First-principles data

With DFT (r2SCAN), we obtain for CdHg4ZnSe3Te3 (Cm) a calculated energy band gap of 0.00 eV. Calculations on In$_2$PAs (P3m1, no. 156) with DFT (r2SCAN) yield a unit cell dimension a of 4.247 Å and a c-axis lattice parameter of 20.81 Å. Calculations on PbSrTi2O6 (P4/mmm) with DFT-PBE yield a volume of 12.4 Å³/atom. With DFT-PBE, we obtain for Se substituting for Te in Mo3TlTe3 (P63/m) (16.7% Se) a unit cell dimension a of 9.669 Å, a c-axis lattice parameter of 4.592 Å, an average of the 4 shortest interatomic distances from the doping site of 2.675 Å and an atomic volume change ΔΩ/Ω$_0$ of -1.603 %. With DFT (r2SCAN), we obtain for neutral v$_{Ag}$ in SrAg$_2$Ge$_2$ (I4/mmm, no. 139) (simulation box of 25 atoms) a mean radial shift ⟨Δr⟩ of the defect's first neighbours (negative if inward) of -0.028 Å and a largest displacement of a host atom of 0.069 Å. Measurements on bulk In2O3 (corundum (α), R-3c) find an optical gap of 3.7 eV. With HSE06@PBE, we obtain for the (0001) facet of rhombohedral indium oxide (4.8 Å thick layer) a calculated energy band gap of 2.66 eV. Calculations on ScSbSe$_2$Te (R3m, no. 160) with MACE-MPA-0+D3(BJ) (machine-learned potential) yield a polycrystalline shear modulus in the Voigt-Reuss-Hill approximation of 22.79 GPa, an E$_{Hill}$ of 57.38 GPa, an elastic stiffness coefficient c$_{11}$ of 72.31 GPa, an elastic stiffness coefficient c$_{12}$ of 21.66 GPa, an elastic stiffness coefficient c$_{13}$ of 27.33 GPa and an elastic stiffness coefficient c$_{33}$ of 60.21 GPa. Calculations on the (110) facet of B1 sodium iodide (11.3 Å thick layer) with DFT-PBE (remark: doubtful: it includes the strain energy of another functional's geometry) yield a surface formation energy of 0.19 J/m2.